First-principles data

| crystal | space group | case | theory | result |
|---|---|---|---|---|
| Cd4ZnTe5 | R3m | temperature: 300, mass of: Zn, mass: 200.6 | Boltzmann equation in r²SCAN+rVV10, with Zn's mass set to 200.6 | mean lattice thermal conductivity at 300 K by the Boltzmann equation in r2SCAN, with one element's mass changed 3.38 W/(m K); lattice thermal conductivity in its best direction at 300 K by the Boltzmann equation in r2SCAN, with one element's mass changed 3.45 W/(m K); lattice thermal conductivity in its worst direction at 300 K by the Boltzmann equation in r2SCAN, with one element's mass changed 3.23 W/(m K); ratio of the best direction's lattice thermal conductivity to the worst's at 300 K by the Boltzmann equation in r2SCAN, with one element's mass changed 1.07; mean lattice thermal conductivity with one isotope of each element at 300 K by the Boltzmann equation in r2SCAN, with one element's mass changed 3.43 W/(m K); mean width of the phonons, as a share of their frequency, at 300 K by the Boltzmann equation in r2SCAN, with one element's mass changed 2.71 % |
| PbSb$_{2}$Te$_{4}$ | #166 | temperature: 300, mass of: Sb, mass: 209.0 | Boltzmann equation in r²SCAN+rVV10, with Sb's mass set to 209 | mean lattice thermal conductivity at 300 K by the Boltzmann equation in r2SCAN, with one element's mass changed 0.96 W/(m K); lattice thermal conductivity in its best direction at 300 K by the Boltzmann equation in r2SCAN, with one element's mass changed 1.18 W/(m K); mean lattice thermal conductivity with one isotope of each element at 300 K by the Boltzmann equation in r2SCAN, with one element's mass changed 0.96 W/(m K); mean width of the phonons, as a share of their frequency, at 300 K by the Boltzmann equation in r2SCAN, with one element's mass changed 4.30 %; share of the lattice thermal conductivity that is tunnelling between modes at 300 K by the Boltzmann equation in r2SCAN, with one element's mass changed 20.00 %; share of the heat-carrying phonons' scattering that is by four-phonon collisions at 300 K by the Boltzmann equation in r2SCAN, with one element's mass changed 9.0 % |
| ordered Hg$_{0.5}$Cd$_{0.5}$Se$_{0.5}$S$_{0.5}$ | #160 | temperature: 300, mass of: Hg, mass: 112.4 | Boltzmann equation in r²SCAN, with Hg's mass set to 112.4 | mean lattice thermal conductivity at 300 K by the Boltzmann equation in r2SCAN, with one element's mass changed 1.29 W/(m K); lattice thermal conductivity in its best direction at 300 K by the Boltzmann equation in r2SCAN, with one element's mass changed 1.42 W/(m K); lattice thermal conductivity in its worst direction at 300 K by the Boltzmann equation in r2SCAN, with one element's mass changed 1.03 W/(m K); ratio of the best direction's lattice thermal conductivity to the worst's at 300 K by the Boltzmann equation in r2SCAN, with one element's mass changed 1.38; mean lattice thermal conductivity with one isotope of each element at 300 K by the Boltzmann equation in r2SCAN, with one element's mass changed 1.30 W/(m K); mean width of the phonons, as a share of their frequency, at 300 K by the Boltzmann equation in r2SCAN, with one element's mass changed 6.99 % |
| AgIn5S8 | F-43m | temperature: 300, grain: 50, mass of: Ag, mass: 23.0 | Boltzmann equation in r²SCAN+rVV10, with Ag's mass set to 23 | mean lattice thermal conductivity at 300 K by the Boltzmann equation in r2SCAN, with one element's mass changed 3.44 W/(m K); lattice thermal conductivity in its best direction at 300 K by the Boltzmann equation in r2SCAN, with one element's mass changed 3.44 W/(m K); lattice thermal conductivity in its worst direction at 300 K by the Boltzmann equation in r2SCAN, with one element's mass changed 3.44 W/(m K); ratio of the best direction's lattice thermal conductivity to the worst's at 300 K by the Boltzmann equation in r2SCAN, with one element's mass changed 1.00; mean lattice thermal conductivity with one isotope of each element at 300 K by the Boltzmann equation in r2SCAN, with one element's mass changed 3.44 W/(m K); mean width of the phonons, as a share of their frequency, at 300 K by the Boltzmann equation in r2SCAN, with one element's mass changed 3.03 % |
| chalcopyrite ZnSiP2 | I-42d | temperature: 300, mass of: Si, mass: 118.7 | Boltzmann equation in r²SCAN+rVV10, with Si's mass set to 118.7 | mean lattice thermal conductivity at 300 K by the Boltzmann equation in r2SCAN, with one element's mass changed 50.31 W/(m K); lattice thermal conductivity in its best direction at 300 K by the Boltzmann equation in r2SCAN, with one element's mass changed 53.06 W/(m K); lattice thermal conductivity in its worst direction at 300 K by the Boltzmann equation in r2SCAN, with one element's mass changed 48.93 W/(m K); ratio of the best direction's lattice thermal conductivity to the worst's at 300 K by the Boltzmann equation in r2SCAN, with one element's mass changed 1.08; mean lattice thermal conductivity with one isotope of each element at 300 K by the Boltzmann equation in r2SCAN, with one element's mass changed 54.64 W/(m K); mean width of the phonons, as a share of their frequency, at 300 K by the Boltzmann equation in r2SCAN, with one element's mass changed 0.51 % |
| Cu$_{2}$BeGeTe$_{4}$ | #82 | temperature: 300, mass of: Be, mass: 200.6 | Boltzmann equation in r²SCAN+rVV10, with Be's mass set to 200.6 | mean lattice thermal conductivity at 300 K by the Boltzmann equation in r2SCAN, with one element's mass changed 8.41 W/(m K); lattice thermal conductivity in its best direction at 300 K by the Boltzmann equation in r2SCAN, with one element's mass changed 8.65 W/(m K); lattice thermal conductivity in its worst direction at 300 K by the Boltzmann equation in r2SCAN, with one element's mass changed 7.92 W/(m K); ratio of the best direction's lattice thermal conductivity to the worst's at 300 K by the Boltzmann equation in r2SCAN, with one element's mass changed 1.09; mean lattice thermal conductivity with one isotope of each element at 300 K by the Boltzmann equation in r2SCAN, with one element's mass changed 8.51 W/(m K); mean width of the phonons, as a share of their frequency, at 300 K by the Boltzmann equation in r2SCAN, with one element's mass changed 1.24 % |
| Li$_{4}$Ca$_{2}$MgSi$_{2}$N$_{6}$ | #12 | temperature: 300, mass of: Ca, mass: 87.6 | Boltzmann equation in r²SCAN, with Ca's mass set to 87.6 | mean lattice thermal conductivity at 300 K by the Boltzmann equation in r2SCAN, with one element's mass changed 6.10 W/(m K); lattice thermal conductivity in its best direction at 300 K by the Boltzmann equation in r2SCAN, with one element's mass changed 7.89 W/(m K); lattice thermal conductivity in its worst direction at 300 K by the Boltzmann equation in r2SCAN, with one element's mass changed 4.81 W/(m K); ratio of the best direction's lattice thermal conductivity to the worst's at 300 K by the Boltzmann equation in r2SCAN, with one element's mass changed 1.64; mean lattice thermal conductivity with one isotope of each element at 300 K by the Boltzmann equation in r2SCAN, with one element's mass changed 6.22 W/(m K); mean width of the phonons, as a share of their frequency, at 300 K by the Boltzmann equation in r2SCAN, with one element's mass changed 2.30 % |
| AlSiCN | #31 | temperature: 300, mass of: Al, mass: 54.0 | Boltzmann equation in r²SCAN, with Al's mass set to 54 | mean lattice thermal conductivity at 300 K by the Boltzmann equation in r2SCAN, with one element's mass changed 171.04 W/(m K); lattice thermal conductivity in its best direction at 300 K by the Boltzmann equation in r2SCAN, with one element's mass changed 205.12 W/(m K); lattice thermal conductivity in its worst direction at 300 K by the Boltzmann equation in r2SCAN, with one element's mass changed 149.75 W/(m K); ratio of the best direction's lattice thermal conductivity to the worst's at 300 K by the Boltzmann equation in r2SCAN, with one element's mass changed 1.37; mean lattice thermal conductivity with one isotope of each element at 300 K by the Boltzmann equation in r2SCAN, with one element's mass changed 173.25 W/(m K); mean width of the phonons, as a share of their frequency, at 300 K by the Boltzmann equation in r2SCAN, with one element's mass changed 0.26 % |
| AgCuInGaTe$_{4}$ | #82 | temperature: 300, grain: 50, mass of: Cu, mass: 107.9 | Boltzmann equation in r²SCAN, with Cu's mass set to 107.9 | mean lattice thermal conductivity at 300 K by the Boltzmann equation in r2SCAN, with one element's mass changed 3.39 W/(m K); lattice thermal conductivity in its best direction at 300 K by the Boltzmann equation in r2SCAN, with one element's mass changed 3.49 W/(m K); lattice thermal conductivity in its worst direction at 300 K by the Boltzmann equation in r2SCAN, with one element's mass changed 3.21 W/(m K); ratio of the best direction's lattice thermal conductivity to the worst's at 300 K by the Boltzmann equation in r2SCAN, with one element's mass changed 1.08; mean lattice thermal conductivity with one isotope of each element at 300 K by the Boltzmann equation in r2SCAN, with one element's mass changed 3.41 W/(m K); mean width of the phonons, as a share of their frequency, at 300 K by the Boltzmann equation in r2SCAN, with one element's mass changed 2.58 % |
| Cu$_{2}$MgSnTe$_{4}$ | #121 | temperature: 300, mass of: Te, mass: 32.0 | Boltzmann equation in r²SCAN, with Te's mass set to 32 | mean lattice thermal conductivity at 300 K by the Boltzmann equation in r2SCAN, with one element's mass changed 6.90 W/(m K); lattice thermal conductivity in its best direction at 300 K by the Boltzmann equation in r2SCAN, with one element's mass changed 7.23 W/(m K); lattice thermal conductivity in its worst direction at 300 K by the Boltzmann equation in r2SCAN, with one element's mass changed 6.26 W/(m K); ratio of the best direction's lattice thermal conductivity to the worst's at 300 K by the Boltzmann equation in r2SCAN, with one element's mass changed 1.15; mean lattice thermal conductivity with one isotope of each element at 300 K by the Boltzmann equation in r2SCAN, with one element's mass changed 7.07 W/(m K); mean width of the phonons, as a share of their frequency, at 300 K by the Boltzmann equation in r2SCAN, with one element's mass changed 1.83 % |
| 9R-BaSiO$_{3}$ | - | temperature: 300, mass of: Si, mass: 72.6 | Boltzmann equation in r²SCAN, with Si's mass set to 72.6 | mean lattice thermal conductivity at 300 K by the Boltzmann equation in r2SCAN, with one element's mass changed 3.30 W/(m K); lattice thermal conductivity in its best direction at 300 K by the Boltzmann equation in r2SCAN, with one element's mass changed 4.00 W/(m K); lattice thermal conductivity in its worst direction at 300 K by the Boltzmann equation in r2SCAN, with one element's mass changed 2.95 W/(m K); ratio of the best direction's lattice thermal conductivity to the worst's at 300 K by the Boltzmann equation in r2SCAN, with one element's mass changed 1.36; mean lattice thermal conductivity with one isotope of each element at 300 K by the Boltzmann equation in r2SCAN, with one element's mass changed 3.31 W/(m K); mean width of the phonons, as a share of their frequency, at 300 K by the Boltzmann equation in r2SCAN, with one element's mass changed 4.67 % |
| wurtzite-stannite copper zinc germanium sulfide | Pmn2_1 | temperature: 300, mass of: Ge, mass: 28.1 | Boltzmann equation in r²SCAN, with Ge's mass set to 28.1 | mean lattice thermal conductivity at 300 K by the Boltzmann equation in r2SCAN, with one element's mass changed 8.13 W/(m K); lattice thermal conductivity in its best direction at 300 K by the Boltzmann equation in r2SCAN, with one element's mass changed 8.95 W/(m K); lattice thermal conductivity in its worst direction at 300 K by the Boltzmann equation in r2SCAN, with one element's mass changed 7.23 W/(m K); ratio of the best direction's lattice thermal conductivity to the worst's at 300 K by the Boltzmann equation in r2SCAN, with one element's mass changed 1.24; mean lattice thermal conductivity with one isotope of each element at 300 K by the Boltzmann equation in r2SCAN, with one element's mass changed 8.22 W/(m K); mean width of the phonons, as a share of their frequency, at 300 K by the Boltzmann equation in r2SCAN, with one element's mass changed 2.60 % |
| MgCd$_{2}$S$_{3}$ | #36 | temperature: 300, mass of: S, mass: 79.0 | Boltzmann equation in r²SCAN+rVV10, with S's mass set to 79 | mean lattice thermal conductivity at 300 K by the Boltzmann equation in r2SCAN, with one element's mass changed 5.10 W/(m K); lattice thermal conductivity in its best direction at 300 K by the Boltzmann equation in r2SCAN, with one element's mass changed 5.59 W/(m K); lattice thermal conductivity in its worst direction at 300 K by the Boltzmann equation in r2SCAN, with one element's mass changed 4.64 W/(m K); ratio of the best direction's lattice thermal conductivity to the worst's at 300 K by the Boltzmann equation in r2SCAN, with one element's mass changed 1.21; mean lattice thermal conductivity with one isotope of each element at 300 K by the Boltzmann equation in r2SCAN, with one element's mass changed 5.19 W/(m K); mean width of the phonons, as a share of their frequency, at 300 K by the Boltzmann equation in r2SCAN, with one element's mass changed 1.23 % |
| Ho3ScO6 | R-3 | temperature: 300, mass of: Ho, mass: 88.9 | Boltzmann equation in r²SCAN, with Ho's mass set to 88.9 | mean lattice thermal conductivity at 300 K by the Boltzmann equation in r2SCAN, with one element's mass changed 13.30 W/(m K); lattice thermal conductivity in its best direction at 300 K by the Boltzmann equation in r2SCAN, with one element's mass changed 13.67 W/(m K); lattice thermal conductivity in its worst direction at 300 K by the Boltzmann equation in r2SCAN, with one element's mass changed 12.57 W/(m K); ratio of the best direction's lattice thermal conductivity to the worst's at 300 K by the Boltzmann equation in r2SCAN, with one element's mass changed 1.09; mean lattice thermal conductivity with one isotope of each element at 300 K by the Boltzmann equation in r2SCAN, with one element's mass changed 13.30 W/(m K); mean width of the phonons, as a share of their frequency, at 300 K by the Boltzmann equation in r2SCAN, with one element's mass changed 1.37 % |
| Li2MgCdP2 | I-42d | temperature: 300, mass of: Li, mass: 1.0 | Boltzmann equation in r²SCAN, with Li's mass set to 1 | mean lattice thermal conductivity at 300 K by the Boltzmann equation in r2SCAN, with one element's mass changed 5.43 W/(m K); lattice thermal conductivity in its best direction at 300 K by the Boltzmann equation in r2SCAN, with one element's mass changed 5.47 W/(m K); lattice thermal conductivity in its worst direction at 300 K by the Boltzmann equation in r2SCAN, with one element's mass changed 5.35 W/(m K); ratio of the best direction's lattice thermal conductivity to the worst's at 300 K by the Boltzmann equation in r2SCAN, with one element's mass changed 1.02; mean lattice thermal conductivity with one isotope of each element at 300 K by the Boltzmann equation in r2SCAN, with one element's mass changed 5.52 W/(m K); mean width of the phonons, as a share of their frequency, at 300 K by the Boltzmann equation in r2SCAN, with one element's mass changed 1.93 % |
| Cu$_{2}$HgGeSeS$_{3}$ | #8 | temperature: 300, mass of: Hg, mass: 112.4 | Boltzmann equation in r²SCAN, with Hg's mass set to 112.4 | mean lattice thermal conductivity at 300 K by the Boltzmann equation in r2SCAN, with one element's mass changed 2.04 W/(m K); lattice thermal conductivity in its best direction at 300 K by the Boltzmann equation in r2SCAN, with one element's mass changed 2.46 W/(m K); lattice thermal conductivity in its worst direction at 300 K by the Boltzmann equation in r2SCAN, with one element's mass changed 1.39 W/(m K); ratio of the best direction's lattice thermal conductivity to the worst's at 300 K by the Boltzmann equation in r2SCAN, with one element's mass changed 1.77; mean lattice thermal conductivity with one isotope of each element at 300 K by the Boltzmann equation in r2SCAN, with one element's mass changed 2.06 W/(m K); mean width of the phonons, as a share of their frequency, at 300 K by the Boltzmann equation in r2SCAN, with one element's mass changed 3.63 % |